Calculated properties

Calculations on the net ALD reaction TiF$_4$(g) + 8 SiHCl$_3$(g) → TiSi$_2$(s) + 8 HCl(g) + 2 SiF$_2$(g) + 4 SiCl$_4$(g) with CCSD(T) with measured sublimation enthalpies and rev-vdW-DF2's formation energy of the solid yield a Δ$_r$H(298 K) of 7.23 eV.
With scalar-relativistic r2SCAN, we obtain for an isolated pair of neutral Al and W atoms (lowest electronic state found) an energy spacing of the two most stable electronic configurations identified at an interatomic distance of 0.4 Å of 0.22 eV, an energy spacing of the two most stable electronic configurations identified at an interatomic distance of 0.45 Å of 0.73 eV, an energy spacing of the two most stable electronic configurations identified at an interatomic distance of 0.5 Å of 0.36 eV, an energy spacing of the two most stable electronic configurations identified at an interatomic distance of 0.6 Å of 0.17 eV, an energy spacing of the two most stable electronic configurations identified at an interatomic distance of 0.7 Å of 0.10 eV and an energy spacing of the two most stable electronic configurations identified at an interatomic distance of 0.8 Å of 0.29 eV.